Computed values

r2SCAN+rVV10 gives a surface W atom (bonded to 10 W, and to O of the adsorbate; 0.3 Å above the adsorbate-free surface's top heavy atom) beside reacted Si(OEt)4 (split into C6H15O3Si (on W) and C2H5O (on W)) on clean (110) surface of tungsten (adsorbed at an areal density of 0.88/nm²) (remark: other products may be lower) a smallest bond length d(W–W) of 2.73 angstrom, a longest W–W bond length of 3.32 angstrom and a surface–adsorbate W–O bond length of 1.87 angstrom.